| Crystal | Space group | Functional | Excess enthalpy over a mechanical mixture of P-42m AlIn2GaAs4 and P-42m AlIn2GaP4 [meV/atom] |
|---|---|---|---|
| Al1 As3 Ga1 In2 P1 | Cm | PET-OMat-S+D3(BJ) (machine-learned potential) | 4.847 |